First-principles data

r2SCAN run on Y4PSe2S in P2/m finished: resistivity at 300 K = 28.0 μΩ cm
r2SCAN run on La6Mg23As in Fm-3m finished: resistivity at 300 K = 110.0 μΩ cm
r2SCAN run on B2 W0.5Mo0.5 finished: resistivity at 300 K = 6.3 μΩ cm
r2SCAN run on Y2VRu3 in P6_3/mmc finished: resistivity at 300 K = 100.0 μΩ cm
r2SCAN run on Ir2ZrIn in I4/mmm finished: resistivity at 300 K = 8.8 μΩ cm
PBEsol+SOC run on L12 TiPt3 finished: resistivity at 300 K = 20.0 μΩ cm
PBEsol run on GdOs2B2 in Fddd finished: resistivity at 300 K = 60.0 μΩ cm
PBEsol run on Fe2Co3 in I4/mmm finished: resistivity at 300 K = 2.5 μΩ cm
r2SCAN run on CaAuAl in Pnma finished: resistivity at 300 K = 19.0 μΩ cm
r2SCAN run on La3NiPd2Sn3 in P-62m finished: resistivity at 300 K = 42.0 μΩ cm
PBEsol run on Fe3PtN in Pm-3m finished: resistivity at 300 K = 23.0 μΩ cm
r2SCAN run on ZrCo2Si2 in I4/mmm finished: resistivity at 300 K = 12.0 μΩ cm
r2SCAN run on YCuSb2 in P4/nmm finished: resistivity at 300 K = 21.0 μΩ cm
r2SCAN run on PrRhGe3 in I4mm finished: resistivity at 300 K = 27.0 μΩ cm
r2SCAN run on HfTaN in P4/nmm finished: resistivity at 300 K = 27.0 μΩ cm
PBEsol run on CoPd7 in I4/mmm finished: resistivity at 300 K = 6.4 μΩ cm
r2SCAN run on ZrPtAl in P-62m finished: resistivity at 300 K = 61.0 μΩ cm
r2SCAN run on NdIrSi3 in I4mm finished: resistivity at 300 K = 28.0 μΩ cm
r2SCAN run on Nd5Ir2 in C2/c finished: resistivity at 300 K = 210.0 μΩ cm
r2SCAN run on Ca2Pt3ZnSi4 in P-4m2 finished: resistivity at 300 K = 24.0 μΩ cm
r2SCAN run on HfTa3C4 in Pm-3m finished: resistivity at 300 K = 20.0 μΩ cm
r2SCAN run on YRhAl in Pnma finished: resistivity at 300 K = 45.0 μΩ cm
r2SCAN run on C15 ZrMo2 in Fd-3m finished: resistivity at 300 K = 13.0 μΩ cm
r2SCAN run on CaRh6As4 in P-6m2 finished: resistivity at 300 K = 63.0 μΩ cm
PBEsol+SOC run on TaNb2Sn in P4_2/mmc finished: resistivity at 300 K = 140.0 μΩ cm
PBEsol+SOC run on rocksalt SnAs in Fm-3m finished: resistivity at 300 K = 7.7 μΩ cm [experimental value: resistivity = 50 μΩ cm (298 K)]
r2SCAN run on Y3MgN in Pm-3m finished: resistivity at 300 K = 140.0 μΩ cm
PBEsol run on TiFePt2 in I4/mmm finished: resistivity at 300 K = 13.0 μΩ cm
PBEsol run on MgMnPt6 in P4/mmm finished: resistivity at 300 K = 14.0 μΩ cm
PBEsol run on isoferroplatinum (FePt3) finished: resistivity at 300 K = 22.0 μΩ cm
r2SCAN run on Ni2Si in Pnma finished: resistivity at 300 K = 18.0 μΩ cm [experimental value: resistivity = 25 μΩ cm (orthorhombic, approximate)]
r2SCAN run on Ca2NiSi3 in Fmmm finished: resistivity at 300 K = 27.0 μΩ cm